Simulation summary

crystal & symmetry & case & functional & remark & result & lab value \\
\hline
HfZrO4 & P21/c & (010) surface, 4.8 Å film & DFT-PBEsol & - & surface energy 1.2 J/m² & - \\
Ta3Nb3HgSn & R3 & - & SevenNet-l3i5 (machine-learned potential) & - & formation energy 0.0 eV atom⁻¹ & - \\
SrCu2As2(101) surface & No. 139 & 11.6 Å thick film & DFT-PBEsol & - & average DOS within approximately ±0.2 eV of the Fermi level 0.373 states/eV per atom & - \\
ZrSeTe & No. 156 & neutral Se interstitial (Se_i), 27-atom simulation cell & rev-vdW-DF2 & - & average DOS within approximately ±0.4 eV of the Fermi level 0.371 states/eV per atom & - \\
LuVS6 & No. 6 & ultrathin sheet, 2-layer stack & PBE+D3(BJ) & - & mean distance to the closest neighbouring atom 2.276 Å; thickness d from the bottommost to the topmost atom 15.20 Å; mean layer spacing 9.030 Å & - \\
In2SeS & R3m & sheet, 1 layer & PBE+D3 & doubtful & valence band maximum below the vacuum level 6.2 eV & - \\
molybdomenite (lead(II) selenite) & - & (001) surface, 12.8 Å thick film & HSE06@PBE & - & valence band maximum below the vacuum level 6.8 eV & - \\
D019 Mg3Sn(0001) surface & - & 7.7 Å thick film & r²SCAN+SOC & doubtful & average DOS within approximately ±0.2 eV of the Fermi level 0.562 states/eV per atom & - \\
BiSbS2Br2 & Pmn21 & - & PBE+D3 & doubtful: it includes the strain energy of another functional's geometry & mixing enthalpy with respect to Pnma SbSBr and Pnma BiSBr -1.048 meV/atom & - \\
Ca2PI & No. 166 & Se dopant on an I site (SeI), 25% Se doping & DFT (r2SCAN) & - & total spin magnetic moment of the cell 0.997 μB; maximum site-projected spin moment 0.228 μB & - \\
4H-SiC & P63mc & (10-10) surface, 5.3 Å film, hydrogen-capped & HSE06@PBE & - & computed smallest direct gap 4.226 eV & bulk SiC (3C, F-43m): smallest direct gap = 6.0 eV (298 K) \\
A15 Ti3Ir & - & - & DFT-PBE & - & lattice parameter a 5.011 Å & a = 5.01 Å (A15) \\
Zr3GeO8 & No. 121 & neutral Zr vacancy (VZr) (4-fold site), 24-atom simulation cell & DFT-PBE & - & total spin magnetic moment of the cell 4 μB & - \\
Sb4SSeTe4 & No. 8 & - & PBE+D3(BJ) & - & volume per atom 29 Å^3/atom & - \\
ScTaO4 & C2/m & - & MACE-MPA-0 (machine-learned potential) & - & G_Hill 56.58 GPa; Young's modulus E in the Hill approximation 151.7 GPa; Poisson's ratio (Voigt–Reuss–Hill average) 0.341; speed of sound (longitudinal, polycrystalline) 6.399 km/s; transverse sound velocity vt of the polycrystalline aggregate 3.147 km/s; Debye temperature from elastic wave velocities 436.1 K & - \\
ordered Mg0.25Cd0.75Te & No. 160 & - & DFT (r2SCAN) & doubtful: it includes the strain energy of another functional's geometry & formation energy -0.7 eV atom⁻¹ & - \\
ordered Mg0.5Zn0.5O(11-20) surface & No. 156 & 8.2 Å thick film & DFT-PBEsol & - & valence band maximum below the vacuum level 5.8 eV & - \\
beta-Ga2O3 & C2/m & (110) surface, 9.0 Å film & DFT-PBE & - & surface energy 1.3 J/m² & - \\
GeSi3O8 & Pmmm & neutral O interstitial, 36-atom cell & PBE0 & - & computed max. energy gap near EF 6.523 eV; computed gap between the highest occupied and lowest unoccupied levels 6.523 eV & - \\
BaPtSi3 & No. 107 & neutral Si on the Pt site (SiPt), 25-atom simulation cell & LAK & - & average DOS within approximately ±0.4 eV of the Fermi level 0.248 states/eV per atom & - \\
AuGaGeTe2Se2 & No. 5 & - & MACE-MPA-0 (machine-learned potential) & - & volume per atom 29 Å^3/atom & - \\
zirconium(III) nitride (ZrN) & No. 194 & (10-10) surface, 8.3 Å thick film & DFT-PBE & - & average DOS within approximately ±0.2 eV of the Fermi level 0.390 states/eV per atom & - \\
vacancy-ordered double perovskite Cs2PtBr6 & Fm-3m & (110) surface, 15.0 Å film & BLYP & - & CBM depth below vacuum 4.8 eV & - \\
Al3V3C4O4 & No. 6 & neutral O vacancy (Vac_O) (next to 3 V), 28-atom simulation cell & DFT-PBE & - & average outward movement of the atoms coordinating the defect site -0.075 Å; maximum change in position of a host atom 0.110 Å & - \\